Calculated properties

We ran rev-vdW-DF2 on orthorhombic PdAgO2 (Pmmm) (ε_biax = -1% in the (001) plane) and found that its atomic volume is 13.6 Å3/atom. When orthorhombic Bi4TeSO12 (C222) is calculated with MACE-MPA-0+D3(BJ) (machine-learned potential), the atomic volume is 14.1 Å3/atom. When ZrWSe2Te2 (P-6m2) is calculated with r2SCAN+rVV10, the atomic volume is 24.6 Å3/atom. We ran PBEsol on tetragonal TaNbCrRu (P4mm) and found that its atomic volume is 14.9 Å3/atom. We ran HSE06 on wurtzite-kesterite Ag2ZnSiS4 (-2% uniaxial deformation along [001]) and found that its atomic volume is 21.0 Å3/atom. When trigonal Ta2Mo (P-3m1) is calculated with PBEsol, the atomic volume is 16.7 Å3/atom. When monoclinic Rb2SnZn2Te4 (C2/m) is calculated with r2SCAN+SOC, the atomic volume is 34.6 Å3/atom. When tetragonal TiNbAu (P4/nmm) (+0.8% uniaxial deformation along [100]) is calculated with r2SCAN+rVV10, the atomic volume is 17.1 Å3/atom.